Simulation summary

amorphous oxide of In and Zn in the atomic ratio 1:3, O atom (bonded to 2 In and 2 Zn at 1.98 to 2.23 Å), defect-free, melt-quenched sample 7 | HSE06 on r²SCAN geometries (remark: such values missed their lab check; a learned potential made the glass) | quadrupole coupling C_Q of ¹⁷O: 2.04 MHz
amorphous oxide of In and Zn in the atomic ratio 1:1, O atom (bonded to 1 In and 3 Zn; 2.79 Å from the defect) at an O vacancy (charge +2; the missing O was bonded to 2 In and 2 Zn; nearest metals Zn at 2.1 Å, Zn at 2.2 Å, In at 2.3 Å, In at 2.8 Å and In at 3.3 Å) | HSE06 on r²SCAN geometries (remark: such values missed their lab check; a learned potential made the glass) | quadrupole coupling C_Q of ¹⁷O: 1.76 MHz
amorphous In-Ga-Zn-O (In:Ga:Zn = 3:2:1), O atom (bonded to 2 In and 1 Ga at 1.81 to 2.13 Å), defect-free, melt-quenched sample 3 | HSE06 on r²SCAN geometries (remark: such values missed their lab check; a learned potential made the glass) | quadrupole coupling C_Q of ¹⁷O: 5.10 MHz
amorphous oxide of In and Ga in the atomic ratio 3:1, O atom (bonded to 4 In; 2.67 Å from the defect) (the lower in coupling of 2 such) at an O vacancy holding two H (charge 0; as two H on metals; the missing O was bonded to 3 In and 1 Ga; nearest metals In at 2.1 Å, Ga at 2.2 Å, In at 2.3 Å, In at 2.4 Å and In at 3.3 Å) | LAK on r²SCAN geometries (remark: such values missed their lab check; a learned potential made the glass) | quadrupole coupling C_Q of ¹⁷O: 2.00 MHz
amorphous Ga2O3, O atom (bonded to 3 Ga at 1.86 to 1.96 Å), defect-free, quenched sample 6 | HSE06 on r²SCAN geometries (remark: such values missed their lab check; a learned potential made the glass) | quadrupole coupling C_Q of ¹⁷O: 6.11 MHz
amorphous InGaZnO4 of low density (5.24 g/cm³), O atom (bonded to 2 In and 1 Ga; 2.96 Å from the defect) at an O vacancy with one H 2.6 Å away (charge -1; as H on metal; the missing O was bonded to 2 In and 2 Zn; the metals nearest to the vacant site are In at 1.6 Å, In at 2.0 Å, Zn at 2.2 Å, Zn at 2.3 Å and Ga at 3.4 Å) | LAK on r²SCAN geometries (remark: such values missed their lab check; a learned potential made the glass; metals trap two of the electrons, and in HSE06 such forms are almost never as stable as charge +1) | quadrupole coupling C_Q of ¹⁷O: 4.48 MHz
amorphous In-Ga-Zn-O (In:Ga:Zn = 2:3:1), O atom (bonded to 1 In and 2 Ga; 3.29 Å from the defect) at an O vacancy holding one H (charge +1; as H on metal; the missing O was bonded to 2 In and 2 Ga; nearest metals Ga at 1.9 Å, Ga at 2.4 Å, In at 2.4 Å, In at 2.8 Å and In at 3.4 Å) | HSE06 on r²SCAN geometries (remark: such values missed their lab check; a learned potential made the glass) | quadrupole coupling C_Q of ¹⁷O: 5.74 MHz
amorphous In-Ga-Zn-O (In:Ga:Zn = 1:1:4), O atom (bonded to 4 Zn at 1.95 to 2.02 Å), defect-free, melt-quenched sample 5 | HSE06 on r²SCAN geometries (remark: such values missed their lab check; a learned potential made the glass; the sign means little, as η is near 1) | quadrupole coupling C_Q of ¹⁷O: 1.76 MHz
amorphous oxide of Ga and Zn in the atomic ratio 1:1, O atom (bonded to 2 Ga and 1 Zn; 3.02 Å from the defect) at interstitial H (charge -1; as a hydroxyl; nearest metals Zn at 2.4 Å, Ga at 2.5 Å, Ga at 2.6 Å, Zn at 2.6 Å and Ga at 2.9 Å) | HSE06 on r²SCAN geometries (remark: such values missed their lab check; a learned potential made the glass; metals trap two of the electrons) | quadrupole coupling C_Q of ¹⁷O: 4.65 MHz
amorphous In-Zn oxide (In:Zn = 2:1), O atom (bonded to 3 In and 1 Zn; 3.95 Å from the defect) at an O vacancy (charge 0; the missing O was bonded to 3 In; nearest metals In at 1.6 Å, In at 2.0 Å, In at 2.1 Å, Zn at 3.6 Å and Zn at 3.6 Å) | LAK on r²SCAN geometries (remark: such values missed their lab check; a learned potential made the glass) | quadrupole coupling C_Q of ¹⁷O: 5.10 MHz
amorphous oxide of In and Ga in the atomic ratio 1:2, O atom (bonded to 3 In and 1 Ga; 2.80 Å from the defect) at an O vacancy (charge +2; the missing O was bonded to 2 In and 2 Ga; nearest metals In at 2.0 Å, Ga at 2.3 Å, Ga at 2.4 Å, In at 2.5 Å and In at 3.5 Å) | r2SCAN meta-GGA (remark: such values missed their lab check; a learned potential made the glass) | quadrupole coupling C_Q of ¹⁷O: 2.29 MHz | field-gradient asymmetry η: 0.50
amorphous form of In2O3, O atom (bonded to 3 In at 2.04 to 2.11 Å) (the higher in coupling of 2 such), defect-free, melt-quenched sample 7 | HSE06 on r²SCAN geometries (remark: such values missed their lab check; a learned potential made the glass) | quadrupole coupling C_Q of ¹⁷O: 6.52 MHz
amorphous oxide of Ga and Zn in the atomic ratio 1:2, O atom (bonded to 4 Zn; 3.88 Å from the defect) at interstitial H (charge +1; as a hydroxyl; nearest metals Zn at 2.3 Å, Zn at 2.4 Å, Ga at 2.6 Å, Zn at 2.7 Å and Zn at 3.1 Å) | r2SCAN meta-GGA (remark: such values missed their lab check; a learned potential made the glass; includes a lasting rearrangement of the glass) | quadrupole coupling C_Q of ¹⁷O: -2.67 MHz | field-gradient asymmetry η: 0.39
amorphous oxide of In and Ga in the atomic ratio 1:5, O atom (bonded to 1 In and 2 Ga at 1.79 to 2.02 Å), defect-free, melt-quenched sample 3 | HSE06 on r²SCAN geometries (remark: such values missed their lab check; a learned potential made the glass) | quadrupole coupling C_Q of ¹⁷O: 6.03 MHz
amorphous In-Ga-Zn oxide (In:Ga:Zn = 1:4:1), O atom (bonded to 3 Ga; 3.64 Å from the defect) at an O vacancy (charge +2; the missing O was bonded to 1 In, 2 Ga and 1 Zn; nearest metals Ga at 1.9 Å, Zn at 2.2 Å, In at 2.3 Å, Ga at 2.4 Å and Ga at 3.5 Å) | r2SCAN meta-GGA (remark: such values missed their lab check; a learned potential made the glass; includes a lasting rearrangement of the glass) | quadrupole coupling C_Q of ¹⁷O: 4.91 MHz | field-gradient asymmetry η: 0.40
amorphous In-Ga-Zn oxide (In:Ga:Zn = 2:1:2), O atom (bonded to 1 In and 2 Zn at 1.87 to 2.01 Å), defect-free, quenched sample 7 | r2SCAN meta-GGA (remark: such values missed their lab check; a learned potential made the glass) | quadrupole coupling C_Q of ¹⁷O: 5.00 MHz | field-gradient asymmetry η: 0.32